## single N-for-Nb substitution 1.2 Å under the terminating Si plane of NbSi₂(10-12), N relaxes off the site
rev-vdW-DF2 results
height of N above the clean surface's top atoms: 0.31 Å
displacement of N from the lattice site: 1.85 Å
distance from N to the nearest Si: 1.68 Å
Bader charge of N: -1.93 e
largest displacement of a host atom: 1.06 Å

## gaseous Mg(OAc), name: (acetato)magnesium
B2GP-PLYP-D3(BJ)//ωB97X-D3(BJ) results
remark: not checked against measurements
vertical ionization energy: 6.91 eV
adiabatic ionization energy: 6.77 eV
vertical electron affinity: 0.70 eV
adiabatic electron affinity: 0.85 eV
anion vertical detachment energy: 1.02 eV

## amorphous InGaZnO4 of low density (5.24 g/cm³), In atom (bonded to 6 O; 2.86 Å from the defect) at interstitial H (charge +1; as a hydroxyl; nearest metals Zn at 2.4 Å, In at 2.6 Å, In at 2.9 Å, In at 3.1 Å and Ga at 3.2 Å)
DFT-r2SCAN results
remark: not checked against measurements; a learned potential made the glass; without the cell's charged background, about 0.2 eV higher per unit of positive charge; with the core hole its sign may differ
initial-state In 1s binding-energy shift (relative to its element's mean in the defect-free film): 0.40 eV
initial-state In 1s binding-energy shift (relative to the same atom without the defect): 0.45 eV

## F in bcc W (lattice diffusion)
DFT-PBEsol results
remark: the same calculation in r2SCAN missed its lab check
activation energy including any defect formation: 1.04 eV